Simulation summary

| Compound | Space group | System | Method | Highest long-lived on-site d-electron moment in the paramagnetic (PM) phase [μB] | Largest instantaneous d-shell moment m_inst [μB] |
|---|---|---|---|---|---|
| InPd4Mn2As | No. 166 | on the lattice of Mn2Pd4InSb | PBEsol+DMFT | 4.092 | 4.162 |
| Pt4FePd3 | No. 123 | - | PBEsol+DMFT | 2.760 | 2.950 |
| CrZr4CN4 | No. 107 | - | PBEsol+DMFT | 3.204 | 3.431 |
| SnAg2Mn | No. 225 | - | PBEsol+DMFT | 3.802 | 3.871 |